DFT (r2SCAN) predicts that Sc2CrFe5B2 (P4212) has a computed band gap of 0.00 eV.
hybrid DFT (HSE06) predicts that CrVO4-type FeVO₄ has a computed band gap of 3.36 eV. In the lab, FeVO4 (phase I, P-1) shows a band gap of 2.1 eV.
hybrid DFT (HSE06) predicts that trigonal Cs1 O8 Rh1 Se2 (P3̄) has a computed band gap of 3.84 eV.
GW (G₀W₀@HSE06) predicts that tetragonal Ag1 In2 Sb1 Te2 (I4̄m2) has a computed band gap of 0.63 eV.
hybrid DFT (HSE06) predicts that BaCd3Br8 (R-3m) has a computed band gap of 3.72 eV.
hybrid DFT (HSE06) predicts that BaCd2AsP (P3m1) has a computed band gap of 1.20 eV.
GW (G₀W₀@r2SCAN) gives Y3O4Cl (Cmcm) a computed band gap of 6.36 eV.
hybrid DFT (HSE06) predicts that tetragonal Cl7 K3 Mn2 (I4/mmm) has a computed band gap of 5.46 eV.
hybrid DFT (HSE06) gives tetragonal Al1 Ga1 Hg1 S4 (I4̄) a computed band gap of 3.00 eV.
hybrid DFT (HSE06) gives LiRa2AtO6 (Fm-3m) a computed band gap of 2.35 eV.
hybrid DFT (HSE06) gives trigonal Br1 Ga1 La1 (P3̄m1) a computed band gap of 0.00 eV.
hybrid DFT (HSE06) gives Cs4Rb2ZnFeO5 (Cm) a computed band gap of 2.45 eV.
DFT (r2SCAN) gives hexagonal Au3 Pd2 Sc3 (P6̄2m) a computed band gap of 0.00 eV.
hybrid DFT (HSE06) predicts that monoclinic Li2 O3 Ta1 (C2/m) has a computed band gap of 1.47 eV.
hybrid DFT (HSE06) predicts that tetragonal Cs1 Na2 P1 Se4 (I4̄2m) has a computed band gap of 2.75 eV.
hybrid DFT (HSE06) predicts that orthorhombic Co1 P1 Ti1 (Pnma) has a computed band gap of 0.00 eV.